First-principles data

Compound, Symmetry, Case, Method, HSE06 conduction band offset relative to rutile TiO2 [eV], HSE06 hole injection barrier from rutile TiO2 [eV], "min(CBO, VBO) with respect to rutile TiO2 (HSE06) [eV]"
AuCoO2, #194, "(10-10) surface plane, against: TiO2", "band alignment (HSE06, as a correction to r2SCAN)", 0.70, -2.62, -2.62